Simulation summary

RhSi (rhodium silicide) in Pnma, self-supporting film (orientation (010), thickness 0.93 nm), thickness of 6 atomic planes; RPBE on rescaled r²SCAN geometries (remark: not checked against measurements); excess energy with respect to bulk at 0 K 0.286 eV/atom; excess energy normalized by the nominal surface area at 0 K 1.52 J m⁻²